DFT results

At the r2SCAN meta-GGA level, interstitial carbon in the asymmetric Σ17 (1 -5 5)/(-7 -1 1) boundary with 61.9° misorientation in fluorite-structured CoSi2 (number 3 of 107 candidate sites, most stable first, ranked by a machine-learned force field, solute areal density 0.99 nm⁻²) (remark: not checked against measurements; may depend on the cell's size) shows a segregation energy with the solute's ground-state site in bulk CoSi2 taken as zero (negative when bound) of -0.92 eV.